With r²SCAN, we obtain for Bi3SbO7 (P-1) a stiffness coefficient c11 of 155 GPa, a stiffness coefficient c12 of 43.5 GPa, a stiffness coefficient c13 of 57.7 GPa, a stiffness coefficient c22 of 109 GPa, a stiffness coefficient c23 of 70.9 GPa and a stiffness coefficient c33 of 213 GPa.
With r2SCAN+rVV10, we obtain for C12H11BrO4S (No. 2) a magnitude of the Br quadrupole coupling constant of 545 MHz and a highest pure quadrupole resonance frequency of bromine of 273 MHz.
With r²SCAN, we obtain for Ta6Al8O27F (No. 1) a volume of 10 Å^3/atom.
Calculations on KHIF (Cm) with r2SCAN+rVV10 yield a closest H–F contact distance of 0.97 Å, a closest H–I contact distance of 2.28 Å and a closest K–F contact distance of 2.68 Å.
Calculations on Ti2NiSb (P21/m) with r²SCAN yield a stiffness coefficient c44 of 90.1 GPa, a stiffness coefficient c55 of 50.8 GPa, a stiffness coefficient c66 of 74.2 GPa, a stiffness coefficient c15 of -24.6 GPa, a stiffness coefficient c25 of 13.0 GPa and a stiffness coefficient c35 of -15.1 GPa.
With r²SCAN, we obtain for CoSrPH (No. 129) a magnitude of the Co quadrupole coupling constant of 29.1 MHz, a highest pure quadrupole resonance frequency of cobalt of 6.23 MHz, a Vzz at the P nucleus of -0.11 ×10²¹ V/m², an asymmetry parameter η of the P EFG tensor of 0.00, a Vzz at the H nucleus of 0.04 ×10²¹ V/m² and an asymmetry parameter η of the H EFG tensor of 0.00.
Calculations on CuFe8 (No. 139) with r²SCAN yield a magnetic moment on the copper atom of 0.16 μ_B.
With r²SCAN, we obtain for Mn2AsTe (P-6m2) an average Mn Bader charge of 0.94 e, an average As Bader charge of -1.03 e and an average Te Bader charge of -0.84 e.